Calculated properties

BrClCs2 (No. 166) by r2SCAN -> cell volume per atom 46 Å3/atom
CoIr2Ru3 (No. 12), biaxial ε_∥ = -0.5%, (100) plane by PBEsol -> cell volume per atom 13 Å3/atom